Computed values

r2SCAN+rVV10 run on Sr4Se3S in R-3m finished: lattice thermal conductivity along the most conductive direction at 300 K (BTE, r2SCAN) = 9.09 W/m-K
r2SCAN+rVV10 run on Sr2PBr in R-3m finished: lattice thermal conductivity along the most conductive direction at 300 K (BTE, r2SCAN) = 2.88 W/m-K
r²SCAN run on BaCu2GeSe4 in P3121 finished: lattice thermal conductivity along the most conductive direction at 300 K (BTE, r2SCAN) = 1.43 W/m-K
r²SCAN run on chalcopyrite copper aluminum telluride, temperature: 300 finished: lattice thermal conductivity along the most conductive direction at 300 K (BTE, r2SCAN) = 9.85 W/m-K, isotopically pure average lattice thermal conductivity at 300 K (r2SCAN, BTE) = 10.03 W/m-K, 4ph scattering rate Γ_4ph normalised by the total rate for heat-carrying modes at 300 K (BTE with r2SCAN force constants) = 16.1 %, phonon MFP at 50% of cumulative κ_L at 300 K from the Boltzmann transport equation with r2SCAN = 150.1 nm, a-axis lattice thermal conductivity at 300 K (r2SCAN, phonon BTE) = 9.85 W/m-K, lattice thermal conductivity along the b axis at 300 K (BTE, r2SCAN) = 9.85 W/m-K [experiment: thermal conductivity 0.032 W/(cm K), or 3.2 W/(m K) (chalcopyrite)]
r2SCAN+rVV10 run on Na2CuAs in Cmcm finished: lattice thermal conductivity along the most conductive direction at 300 K (BTE, r2SCAN) = 3.05 W/m-K
r²SCAN run on perovskite lanthanum tungsten nitride finished: lattice thermal conductivity along the most conductive direction at 300 K (BTE, r2SCAN) = 7.83 W/m-K
r²SCAN run on ferroelectric LiTaO3 in R3c finished: lattice thermal conductivity along the most conductive direction at 300 K (BTE, r2SCAN) = 8.26 W/m-K
r²SCAN run on Mg2Cd3SeS4 in I-4m2 finished: lattice thermal conductivity along the most conductive direction at 300 K (BTE, r2SCAN) = 8.60 W/m-K
r2SCAN+rVV10 run on bismuth diselenide in C2/m finished: lattice thermal conductivity along the most conductive direction at 300 K (BTE, r2SCAN) = 1.97 W/m-K
r²SCAN run on Lu2MgS4 in Pnma finished: lattice thermal conductivity along the most conductive direction at 300 K (BTE, r2SCAN) = 4.56 W/m-K
r2SCAN+rVV10 run on Zn2Ge2AsP3 in C2 finished: lattice thermal conductivity along the most conductive direction at 300 K (BTE, r2SCAN) = 31.79 W/m-K, lattice thermal conductivity relative to bulk for a grain size of 50 nm at 300 K (dispersion-corrected r2SCAN) = 22.1 %
r²SCAN run on ZnGaAsS in R3m finished: lattice thermal conductivity along the most conductive direction at 300 K (BTE, r2SCAN) = 20.43 W/m-K
r2SCAN+rVV10 run on MgZn3Se4 in I-42m finished: lattice thermal conductivity along the most conductive direction at 300 K (BTE, r2SCAN) = 13.09 W/m-K
r2SCAN+rVV10 run on Cu2CdSnSeS3 in Cm finished: lattice thermal conductivity along the most conductive direction at 300 K (BTE, r2SCAN) = 5.84 W/m-K
r²SCAN run on Mg3ZnSe4 in P-43m, temperature: 300, grain: 1 finished: lattice thermal conductivity along the most conductive direction at 300 K (BTE, r2SCAN) = 16.21 W/m-K, isotopically pure average lattice thermal conductivity at 300 K (r2SCAN, BTE) = 17.37 W/m-K, 4ph scattering rate Γ_4ph normalised by the total rate for heat-carrying modes at 300 K (BTE with r2SCAN force constants) = 14.9 %, phonon MFP at 50% of cumulative κ_L at 300 K from the Boltzmann transport equation with r2SCAN = 132.5 nm, a-axis lattice thermal conductivity at 300 K (r2SCAN, phonon BTE) = 16.21 W/m-K, lattice thermal conductivity along the b axis at 300 K (BTE, r2SCAN) = 16.21 W/m-K
r²SCAN run on kotoite-type trimagnesium diborate finished: lattice thermal conductivity along the most conductive direction at 300 K (BTE, r2SCAN) = 13.63 W/m-K